Simulation summary

According to r2SCAN meta-GGA, the (110) surface of Cs2Ga2As2O (C2/m) (3.8 Å film) has an electron affinity of 1.5 eV. According to HSE06 hybrid DFT, the (0 1 0) surface plane of monoclinic Ag2MnCr2S6 (No. 12) (15.4 Å thick layer) has an electron affinity of 4.9 eV. At the MGGAC level, a (001) slab of titanium diselenide (thickness of about 8 Å, with substitution of the outermost Se by S) shows an electron affinity of 5.7 eV. According to DFT-LDA, a (110) film of Ga2PAs (about 10 Å thick, with Sb for the outermost As) has an electron affinity of 4.3 eV. According to r2SCAN meta-GGA, the P_Te defect (site 1 of 6) in a sheet of Sc2BiSbTe6 (substituted fraction x = 1/12) (remark: doubtful) has an electron affinity of 5.8 eV. At the r²SCAN+D3(BJ) level, the (100) surface of GaAlBAs3 (Imm2) (7.5 Å film) shows an electron affinity of 4.5 eV. According to rev-vdW-DF2, an isolated sheet of monoclinic ordered In0.5Ga0.5S0.75Se0.25 (No. 8) (1 monolayer) (remark: doubtful) has an electron affinity of 4.7 eV. According to HISS+SOC, the (0 0 1) surface plane of monoclinic YAgS2 (No. 12) (12.2 Å thick layer) has an electron affinity of 4.1 eV.